Calculated properties

Crystal & Case & Theory & Remark & Result \\
\hline
surface reaction RuH(PF₂)₂(PF₃)_ads → Ru(PF₂)₂(PF₃)_ads + H_ads on single-crystal Ru(0001) & - & harmonic transition-state theory on rev-vdW-DF2 & this method missed its lab check on barriers & 200 °C forward rate constant, log10(k/s⁻¹) 11.0; 300 °C forward rate constant, log10(k/s⁻¹) 11.4; 400 °C forward rate constant, log10(k/s⁻¹) 11.6 \\
elementary step N₂H₄* → NH₂NH* + H* on Cl-covered Mo(110) with 8.9 preadsorbed Cl atoms per nm² & surface cell area 1.12 nm² & harmonic transition-state theory on optB88-vdW//rev-vdW-DF2 & the same calculation in rev-vdW-DF2 missed its lab check on clean surfaces' barriers; the layer rearranges into a higher form than its reference, and a lower one may exist; the barrier may be too high, as the path starts above the reactants' lowest state & 200 °C forward rate constant, log10(k/s⁻¹) 2.7; 300 °C forward rate constant, log10(k/s⁻¹) 4.5; 400 °C forward rate constant, log10(k/s⁻¹) 5.9; log10 of the reverse rate constant in s⁻¹ at 300 °C, per site at unit coverages 0.1 \\
decomposition of adsorbed RhF to Rh and F adatoms on Rh(111) precovered with 15.9 × 10¹⁴ Si atoms/cm² & surface cell area 1.01 nm² & harmonic transition-state theory on RPBE//rev-vdW-DF2 & - & 200 °C forward rate constant, log10(k/s⁻¹) 9.4; 300 °C forward rate constant, log10(k/s⁻¹) 9.9; 400 °C forward rate constant, log10(k/s⁻¹) 10.3; log10 of the reverse rate constant in s⁻¹ at 300 °C, per site at unit coverages 5.6 \\
reaction Ir(cyclo[CH2CHCHCHCHCH])(MeCp)* → Ir(MeCp)* + cyclo[CH2CHCHCHCHCH]* on Ir(111) & - & harmonic transition-state theory on r2SCAN+rVV10//rev-vdW-DF2 & the same calculation in rev-vdW-DF2 missed its lab check on barriers; the barrier may be far too high, as the path may not begin at the reactant's lowest pose & 200 °C forward rate constant, log10(k/s⁻¹) 5.6; 300 °C forward rate constant, log10(k/s⁻¹) 7.1; 400 °C forward rate constant, log10(k/s⁻¹) 8.2; log10 of the reverse rate constant in s⁻¹ at 300 °C, per site at unit coverages -2.0 \\
Ta adatom formation via Ta(CH₃C(CH₂)(CH₃)N)* → Ta* + CH₃C(CH₂)(CH₃)N* on the Si-terminated (101̄2) face of TaSi₂ & - & harmonic transition-state theory on rev-vdW-DF2 & this method missed its lab check on barriers; the saddle has no imaginary mode on a rigid slab; the surface itself rearranges & 200 °C forward rate constant, log10(k/s⁻¹) -4.8; 300 °C forward rate constant, log10(k/s⁻¹) -1.8; 400 °C forward rate constant, log10(k/s⁻¹) 0.2; log10 of the reverse rate constant in s⁻¹ at 300 °C, per site at unit coverages 2.5 \\
loss of one H atom from adsorbed CH₂CH to the surface, forming C₂H₂* and H*, on Al-terminated RuAl(100) & - & harmonic transition-state theory on RPBE//rev-vdW-DF2 & - & 200 °C forward rate constant, log10(k/s⁻¹) -0.2; 300 °C forward rate constant, log10(k/s⁻¹) 1.9; 400 °C forward rate constant, log10(k/s⁻¹) 3.3; log10 of the reverse rate constant in s⁻¹ at 300 °C, per site at unit coverages 5.4 \\
dissociation of adsorbed SiBr₃I into SiBr₃* and I* on Si-terminated t-MoSi₂(112) (tetragonal) & - & harmonic transition-state theory on optB88-vdW//rev-vdW-DF2 & the same calculation in rev-vdW-DF2 missed its lab check on barriers; an adsorbate has partly split & 200 °C forward rate constant, log10(k/s⁻¹) 7.4; 300 °C forward rate constant, log10(k/s⁻¹) 8.3; 400 °C forward rate constant, log10(k/s⁻¹) 8.9 \\
H loss from SiH₂Br* to give SiHBr* and H* on Si-terminated C49-TiSi₂(021) (a axis shortest, b axis longest) & - & harmonic transition-state theory on optB88-vdW//rev-vdW-DF2 & the same calculation in rev-vdW-DF2 missed its lab check on barriers; the barrier may be too low, as DFT didn't follow the whole path & 200 °C forward rate constant, log10(k/s⁻¹) 8.1; 300 °C forward rate constant, log10(k/s⁻¹) 9.0; 400 °C forward rate constant, log10(k/s⁻¹) 9.6; log10 of the reverse rate constant in s⁻¹ at 300 °C, per site at unit coverages 7.4 \\
Ti(NH₂)Cl₄* → Ti(HCl)(NH)Cl₃* on N/Ti-terminated TiN(100) & - & harmonic transition-state theory on r2SCAN+rVV10//rev-vdW-DF2 & the same calculation in rev-vdW-DF2 missed its lab check on barriers & 200 °C forward rate constant, log10(k/s⁻¹) -0.4; 300 °C forward rate constant, log10(k/s⁻¹) 2.1; 400 °C forward rate constant, log10(k/s⁻¹) 3.9; decadic logarithm of the backward rate coefficient in s⁻¹ at 300 °C 11.8 \\
the reaction CH3CHCHC* → CH2CHCHC* + H* on Al-terminated Al3Ti(110) & - & harmonic transition-state theory on r2SCAN+rVV10//rev-vdW-DF2 & the same calculation in rev-vdW-DF2 missed its lab check on barriers & 200 °C forward rate constant, log10(k/s⁻¹) 1.1; 300 °C forward rate constant, log10(k/s⁻¹) 3.1; 400 °C forward rate constant, log10(k/s⁻¹) 4.5; log10 of the reverse rate constant in s⁻¹ at 300 °C, per site at unit coverages 5.4 \\
reaction AlCpI* → Al(Cp)* + I* on Al/Rh-terminated RhAl(110) & - & harmonic transition-state theory on optB88-vdW//rev-vdW-DF2 & the same calculation in rev-vdW-DF2 missed its lab check on barriers; the barrier may be far too high, as the path may not begin at the reactant's lowest pose & 200 °C forward rate constant, log10(k/s⁻¹) 10.7; 300 °C forward rate constant, log10(k/s⁻¹) 11.3; 400 °C forward rate constant, log10(k/s⁻¹) 11.7; log10 of the reverse rate constant in s⁻¹ at 300 °C, per site at unit coverages 4.2 \\
surface reaction CH₂OH_ads → CHOH_ads + H_ads on single-crystal W(110) & - & harmonic transition-state theory on optB88-vdW//rev-vdW-DF2 & the same calculation in rev-vdW-DF2 missed its lab check on barriers & 200 °C forward rate constant, log10(k/s⁻¹) 8.4; 300 °C forward rate constant, log10(k/s⁻¹) 9.2; 400 °C forward rate constant, log10(k/s⁻¹) 9.8; log10 of the reverse rate constant in s⁻¹ at 300 °C, per site at unit coverages 5.6 \\